Simulation summary

When RbYCo2Cl8 in C2/m, monoclinic is calculated with r2SCAN+U+rVV10, the energy offset ΔE to the next same-spin valence band is 0.00 eV. When WMnFe in Imma, orthorhombic is calculated with r2SCAN meta-GGA, the Fermi-level DOS projected onto W 5d orbitals (per eV per W atom) is 0.84, the Fermi-level DOS projected onto Mn 3d orbitals (per eV per Mn atom) is 0.78 and the Fermi-level DOS projected onto Fe 3d orbitals (per eV per Fe atom) is 0.75. When BaAg2AlTe4 in I-42m, tetragonal is calculated with r2SCAN+rVV10, the distance between the nearest aluminum and tellurium atoms is 2.61 angstrom, the distance between the nearest silver and tellurium atoms is 2.83 angstrom and the distance between the nearest barium and tellurium atoms is 3.53 angstrom. When CaGa2O4 in P21/c is calculated with r2SCAN meta-GGA, the electron effective mass along c is 0.37 m_e, the electron m* (∥ b) is 0.38 m_e and the me* (⊥ bc) is 0.42 m_e. When Sr2LaCu3O6 in P4/mmm, tetragonal is calculated with r2SCAN+U, the distance between the nearest copper and oxygen atoms is 1.81 angstrom, the distance between the nearest lanthanum and oxygen atoms is 2.51 angstrom and the distance between the nearest strontium and oxygen atoms is 2.74 angstrom. When SrGeSe2 in Pmn2_1, orthorhombic is calculated with r2SCAN+rVV10, the E_form is -1.22 eV atom⁻¹. We ran r2SCAN+U on NpCl3 (neptunium trichloride) in P6_3/m, hexagonal and found that its E_form is -2.46 eV atom⁻¹. As measured, it has a formation enthalpy of -904 kJ/mol, or -2.34 eV/atom (hexagonal, 298 K). When BaSrPt4 in F-43m is calculated with r2SCAN meta-GGA, the barium 5p occupation number per atom is 5.9, the EF-referenced center of mass of the occupied Ba 5p partial DOS is -13.57 eV, the platinum 5d occupation number per atom is 9.2 and the EF-referenced center of mass of the occupied Pt 5d partial DOS is -3.16 eV. When SrMg4Pt in Pmma, orthorhombic is calculated with r2SCAN meta-GGA, the Fermi-level DOS projected onto Sr 4d orbitals (per eV per Sr atom) is 0.94 and the Fermi-level DOS projected onto Pt 5d orbitals (per eV per Pt atom) is 0.15. When Y2Zn2Ga in Cmmm, orthorhombic is calculated with r2SCAN meta-GGA, the Fermi-level DOS projected onto Y 4d orbitals (per eV per Y atom) is 1.24, the Fermi-level DOS projected onto Zn 3d orbitals (per eV per Zn atom) is 0.019, the Fermi-level DOS projected onto Ga 4s orbitals (per eV per Ga atom) is 0.023 and the Fermi-level DOS projected onto Ga 4p orbitals (per eV per Ga atom) is 0.47. We ran HSE06 hybrid DFT on RbY5Se8 in C2/m and found that its calculated band gap is 2.49 eV. When Na2Ag(CO3)2 in P2_1/c, monoclinic is calculated with HSE06 hybrid DFT, the calculated band gap is 1.92 eV. We ran r2SCAN meta-GGA on AuNp(PO4)2 in P-1, triclinic and found that its energy above the convex hull is 84 meV per atom, its cohesive energy is 5.39 eV atom⁻¹, its ρ_calc is 4.97 g/cc and its formation energy per atom including spin-orbit coupling is -2.297 eV atom⁻¹. We ran r2SCAN+rVV10 on SrZnSb in C2/m and found that its zinc 3d occupation number per atom is 10, its DOS-weighted average of E − E_VBM over occupied Zn 3d states is -7.57 eV, its antimony 5s occupation number per atom is 1.8, its DOS-weighted average of E − E_VBM over occupied Sb 5s states is -9.40 eV, its antimony 5p occupation number per atom is 4.8 and its DOS-weighted average of E − E_VBM over occupied Sb 5p states is -2.37 eV. We ran r2SCAN meta-GGA on HfPdZn4 in P6/mmm and found that its main component Vzz of the EFG tensor at Hf is -25.4 ×10²¹ V/m², its EFG asymmetry parameter η at the Hf site is 0.00, its magnitude of the Hf quadrupole coupling constant is 2068 MHz, its highest-frequency Hf NQR line is 443 MHz, its main component Vzz of the EFG tensor at Pd is -2.40 ×10²¹ V/m² and its EFG asymmetry parameter η at the Pd site is 0.00. We ran r2SCAN meta-GGA on BaZn2P2 in P-3m1, trigonal and found that its electron mass m* in the basal (ab) plane is 0.34 m_e and its electron effective mass along c is 1.5 m_e.